Computed values

r2SCAN+rVV10 with independent particles and HSE06's gap predicts that CsZnPO4 (cesium zinc phosphate) in Pnma has a high-frequency dielectric constant ε∞ in the independent-particle approximation of 2.62, an Abbe number of 69.6, a variation of the optical absorption onset with polarisation of 0.07 eV and an abs. coeff. (589 nm) of 0.00 per μm.